Computed values

formula  system  theory  remark  Huang–Rhys S of the final charge state -1 after a vertical transition at the geometry of charge state 0
alpha-quartz GeO2  Ge monovacancy (VGe), N↑ − N↓ equivalent to 0 μB at q = 0 and 1 μB at q = -1, higher-lying local minimum at q = 0  HISS  a lower electronic state was found; it has rearranged away from the named sites; one charge is never the lowest (negative U); one vibration describes it poorly; from an extrapolated curve; such values missed their lab check  100